DFT results

When the Re–vacancy pair moving on the Au sublattice in fcc Au is calculated with r2SCAN meta-GGA, the migration barrier (in all three dimensions) is 1.21 eV, the top of the highest hop in which the guest moves is 1.21 eV, the activation energy of diffusion is 1.59 eV, the vacancy formation energy is 0.46 eV and the solute-vacancy binding energy (positive if they attract) is 0.08 eV.
We ran r2SCAN meta-GGA on F interstitial migration in rhombohedral LiTaO3 (q=-1) and found that its migration barrier (in all three dimensions) is 0.58 eV.